{"formula": "AlN (aluminum nitride)", "sg": "P63mc", "case": "primary Al recoil, wz, primary knock-on atom with 4 N neighbours, 192 atoms, T = 0 K, launched along [-0.52 1 -0.48 0.13], 41° off a bond, passing 0.4 Å from the Al atom 3.1 Å downrange", "xc": "r²SCAN molecular dynamics", "remark": "not checked against measurements", "TDE for any surviving defect [eV]": 59.0, "E_d (Frenkel defect, not necessarily of the primary knock-on atom) [eV]": 59.0}
{"formula": "AlF3 (aluminum fluoride)", "case": "primary F recoil, α-AlF3, 2-fold coordinated by Al, 176-atom supercell at 0 K, recoil along [-0.81 -0.19 1 0.1], 79° from the nearest bond direction, impact parameter 0.8 Å to the F atom 3.3 Å ahead", "xc": "r²SCAN molecular dynamics", "remark": "not checked against measurements; may depend on the cell's size, as an interstitial ended nearer an image of its vacancy", "TDE for any surviving defect [eV]": 34.2, "E_d (Frenkel defect, not necessarily of the primary knock-on atom) [eV]": 34.2}
{"formula": "GaN (gallium nitride)", "sg": "P63mc", "case": "primary N recoil, wurtzite phase, PKA bonded to 4 Ga, 192 atoms, T = 0 K, launched ~3° off the direction opposite one of its bonds, 68° off the vector to a bonded neighbor and 107° off the c-axis, aimed to miss the N atom 4.3 Å ahead by 1.4 Å", "xc": "r²SCAN molecular dynamics", "remark": "not checked against measurements", "TDE for any surviving defect [eV]": 16.4, "E_d (Frenkel defect, not necessarily of the primary knock-on atom) [eV]": 16.4}